{"compound": "cubic ordered Ta0.75Nb0.25NiGa", "space_group": "P-43m, cubic", "method": "DFT-HSE06", "mean atomic volume [Å^3/atom]": 15.4}
{"compound": "InGaSb2", "space_group": "P2/m", "system": "on the lattice of InAuSb2", "method": "mBEEF", "DOS within ~0.2 eV of E_F [states/eV per atom]": 0.537}